DFT results

compound & space group & system & theory & remark & specific surface energy [J/m²] & expt. \\
\hline
AlBN2 & R3m & (11-20) surface, 7.1 Å film & rSCAN & doubtful: it includes the strain energy of another functional's geometry & 1.46 & - \\
tetragonal MoGeSi(110) & I4mm & thickness t = 7.0 Å & PET-OMat-S (machine-learned potential) & - & 1.70 & - \\
TiSiO4 & Cmmm & (100) surface, 15.6 Å film & MACE-MPA-0 (machine-learned potential) & - & 0.62 & - \\
monoclinic NiPdGe$_2$(010) & P2$_1$/m & thickness t = 7.1 Å & DFT (PBE) & - & 1.21 & - \\
cubic BiNa$_3$(110) & - & thickness t = 16.1 Å & r2SCAN meta-GGA & doubtful: it includes the strain energy of another functional's geometry & 0.39 & - \\
monoclinic NiPdTe$_4$(010) & C2/m & thickness t = 8.0 Å & SevenNet-l3i5 (machine-learned potential) & - & 0.43 & - \\
zinc-blende GaAs(110) & F$\bar{4}$3m & thickness t = 6.0 Å & RPBE & doubtful: it includes the strain energy of another functional's geometry & 0.47 & surface energy 0.76 J/m² (single crystal, (110) face, double cantilever beam) \\
Hf2TiC3 & I4/mmm & (001) surface, 13.5 Å film & r2SCAN meta-GGA & - & 1.71 & - \\
ferroelectric LiNbO3 & R3c & (11-20) surface, 10.4 Å film & DFT-LDA & doubtful: it includes the strain energy of another functional's geometry & 1.48 & - \\
BaTl2 & P63/mmc & (10-10) surface, 13.6 Å film & DFT (PBEsol) & - & 0.84 & - \\
GaAlNP & Cm & (010) surface, 5.2 Å film & DFT (PBEsol) & - & 1.04 & - \\
hexagonal TiWSi$_2$(010) & P$\bar{6}$m2 & thickness t = 7.4 Å & r2SCAN meta-GGA & doubtful: it includes the strain energy of another functional's geometry & 2.14 & - \\
rhombohedral GaInS$_3$(10$\bar{1}$0) & R32 & thickness t = 7.4 Å & PBE+D4 & doubtful: it includes the strain energy of another functional's geometry & 0.32 & - \\
rhombohedral NiMgO$_2$(11$\bar{2}$0) & R$\bar{3}$m & thickness t = 9.0 Å & DFT-LDA & doubtful: it includes the strain energy of another functional's geometry & 2.32 & - \\
ilmenite-type MgSiO$_3$(0001) & - & thickness t = 18.3 Å & DFT (PBE) & - & 0.98 & - \\
orthorhombic Sr2Ge & Pnma & (110) surface, 6.6 Å film & DFT (PBE) & - & 0.56 & - \\
rock-salt NbC(001) & - & thickness t = 13.5 Å & DFT (PBEsol) & doubtful: it includes the strain energy of another functional's geometry & 1.58 & NbC (Fm-3m): mean surface energy 2.35 J/m² \\
α-quartz SiO2 & P3121 & (0001) surface, 5.4 Å film & PBE+D3 & - & 2.54 & SiO2 (quartz, P3121): mean surface energy 0.78 J/m² (powder) \\
tetragonal NbS$_2$(001) & I4$_1$/amd & thickness t = 9.5 Å & RPBE & doubtful: it includes the strain energy of another functional's geometry & 0.23 & - \\
cubic Cd$_3$Nb(111) & Pm$\bar{3}$m & thickness t = 9.8 Å & PET-OMat-S (machine-learned potential) & - & 1.25 & - \\
zinc-blende CdS(110) & - & thickness t = 4.2 Å & MACE-MPA-0 (machine-learned potential) & - & 0.26 & - \\
CaAg & Cmcm & (001) surface, 13.7 Å film & MACE-MPA-0 (machine-learned potential) & - & 0.59 & - \\
WSiC2 & P3m1 & (11-20) surface, 6.2 Å film & DFT (PBE) & - & 1.94 & - \\
CuMgO₂ (001) surface & I4₁/amd & 9.1 Å thick layer & SevenNet-0 (machine-learned potential) & - & 0.33 & - \\